First-principles data

WC run on Hg2Zn4Se5Te [P3m1], Tl substituting for Hg (next to 4 Se), 25% Tl (remark: doubtful: the moment doesn't fit the electron count, so bands are partly filled on this k-mesh) finished: total spin magnetic moment of the cell = 0.723 Bohr magnetons, maximum local spin moment = 0.264 Bohr magnetons